## Ba2Si in P31m, Ga substituting for Si (3-fold site), 1 in 9
DFT-PBEsol results
net μ<sub>spin</sub> per cell: 1 μB
largest atomic spin magnetic moment: 0.259 μB

## WRh<sub>2</sub> (001) surface in No. 141, 22.9 Å film
DFT-PBEsol results
specific surface energy: 3.47 J m-2

## ZnInGa (001) surface in No. 12, 17.9 Å film
DFT-HSE06 results
calculated E<sub>gap</sub>: 0.00 eV

## Zr<sub>2</sub>PdNi<sub>3</sub>Al<sub>2</sub> in No. 156, Sn<sub>Al</sub> (next to 3 Ni and 3 Pd), 1 in 8
r2SCAN+SOC results
remark: doubtful: it includes the strain energy of another functional's geometry
substitution energy E<sub>sub</sub>: 0.55 eV

## TaSn<sub>2</sub> in No. 151, neutral V<sub>Sn</sub>, 27-atom cell, Ta-rich
MACE-MPA-0 (machine-learned potential) results
defect formation energy: 1.06 eV

## Ta<sub>4</sub>Au (010) surface in No. 69, 9.0 Å film
DFT-r2SCAN results
specific surface energy: 2.20 J m-2

## Ti<sub>2</sub>GaC MAX phase (10-10) surface, 10.5 Å film
DFT (LDA) results
calculated E<sub>gap</sub>: 0.00 eV

## Na<sub>2</sub>TaNbO<sub>6</sub> in No. 146
DFT-r2SCAN results
cell volume per atom: 11.9 Å³ per atom

## RbHS (rubidium hydrosulfide) in No. 63, (100) slab, 4.9 Å film
BLYP results
calculated lowest direct band-gap energy E<sub>dir</sub>: 3.018 eV

## TaMoTe<sub>4</sub> in No. 31
MS-PBEl results
DOS near E<sub>F</sub> (about ±0.4 eV): 0.402 states/eV per atom

## TaNbMo<sub>4</sub>P<sub>6</sub> in No. 187, neutral Mo<sub>Nb</sub>, 48-atom cell, from the pure elements
DFT-r2SCAN results
defect formation energy: 0.69 eV

## Y<sub>5</sub>Ru<sub>4</sub>Ni (101) surface in No. 123, 13.2 Å film
DFT-r2SCAN results
electron work function: 3.19 eV

## Rh<sub>3</sub>Al<sub>2</sub>Pt<sub>22</sub> in No. 1, far pair
DFT-PBEsol results
DOS near E<sub>F</sub> (about ±0.4 eV): 1.201 states/eV per atom

## Fr2NaAgS2 in C2/m
DFT-r2SCAN results
electron effective mass m*: 0.38 m₀

## K<sub>2</sub>NaFeO<sub>3</sub> in No. 67, N<sub>O</sub> (next to 1 Fe), 1 in 12
r2SCAN+rVV10 results
substitution energy E<sub>sub</sub>: 4.41 eV

## Cd<sub>2</sub>MgHg<sub>3</sub>Zn<sub>2</sub>S<sub>8</sub> in No. 5
PET-OMAD-S (machine-learned potential) results
Voigt–Reuss–Hill shear modulus: 19.91 GPa
Young's modulus (Voigt–Reuss–Hill average): 54.01 GPa
highest Γ-point phonon frequency of the simulation cell: 345.8 cm⁻¹
alloy formation enthalpy from the C2 parent compounds CdHg<sub>2</sub>ZnS<sub>4</sub> and CdMg<sub>2</sub>ZnS<sub>4</sub>: -0.090 meV per atom
Hill-averaged Poisson ratio: 0.356
longitudinal wave velocity of the polycrystalline aggregate: 4.003 km/s

## Pb<sub>2</sub>SeTe (110) surface in No. 129, 9.4 Å film
DFT (LDA) results
E<sub>vac</sub> − E<sub>VBM</sub>: 4.64 eV

## PtSe2 in R-3m, sheet, 5 layers
DFT-HSE06 results
calculated lowest direct band-gap energy E<sub>dir</sub>: 1.288 eV

## La4B2O5 in C2/m
DFT-PBEsol results
mean nearest-neighbour (NN) separation for oxygen: 1.684 Å

## Au<sub>4</sub>Ag<sub>3</sub>Bi in No. 51, neutral V<sub>Ag</sub> (site 3 of 3), 32-atom cell
DFT-r2SCAN results
remark: doubtful
DOS near E<sub>F</sub> (about ±0.4 eV): 0.269 states/eV per atom

## CrCo<sub>3</sub> in No. 221, Nb<sub>Cr</sub>, 1 in 8
DFT-PBEsol results
spin polarization P close to the Fermi level: -21.96 %

## YFeGe in I4/mmm
DFT-PBEsol results
remark: without LO-TO splitting
highest-frequency Γ mode without LO–TO splitting: 290 cm⁻¹

## TiSnSb in Fddd, (010) surface, 12.1 Å film
DFT-r2SCAN results
average nearest-neighbor distance: 2.829 Å
film thickness (nucleus to nucleus): 10.85 Å
closest atom–atom distance: 2.718 Å

## MgCd<sub>2</sub>Se<sub>2</sub>Te (11-20) surface in No. 156, 4.4 Å film
DFT-HSE06 results
electron affinity: 3.22 eV

## In<sub>2</sub>TaNbN<sub>4</sub> in No. 187
rev-vdW-DF2 results
remark: doubtful: it includes the strain energy of another functional's geometry
formation energy: -0.47 eV atom⁻¹

## Cr<sub>23</sub>C<sub>6</sub> in No. 225, Lu<sub>Cr</sub> (3-fold site), 1 in 23
MS0 results
remark: doubtful: it includes the strain energy of another functional's geometry
substitution energy E<sub>sub</sub>: 1.90 eV

## Ta<sub>3</sub>Nb<sub>2</sub>Fe (100) surface in No. 65, 9.0 Å film
HSEsol results
calculated E<sub>gap</sub>: 0.00 eV

## clinopyroxene NaInGe<sub>2</sub>O<sub>6</sub>, neutral V<sub>O</sub> (3-fold site), 40-atom cell, from the pure elements
DFT-r2SCAN results
defect formation energy: 3.52 eV

## YbSn3 in Pm-3m, (111) surface, 8.0 Å film
DFT-r2SCAN results
electron work function: 3.84 eV

## 2H β-CuCNS, I<sub>S</sub>, 1 in 8
DFT-PBEsol results
substitution energy E<sub>sub</sub>: 2.19 eV

## UAl<sub>3</sub> (uranium trialuminide) in No. 221, (111) slab, 12.2 Å film
PET-OMat-S (machine-learned potential) results
remark: not the ground state
specific surface energy: 1.32 J m-2

## Ni2AuSn2 in P3m1
DFT-PBEsol results
formation energy: -0.25 eV atom⁻¹